Crystal; Symmetry; Functional; Result
magnesite (MgCO3); No. 167; HSE06; calculated band-gap energy 7.18 eV
trigonal BaMg2P2; No. 164; r2SCAN; E_form -1.13 eV/atom
NaReO4; I41/amd; HSE06; calculated band-gap energy 5.56 eV
LaIrSi3; I4mm; r2SCAN; E_form -0.89 eV/atom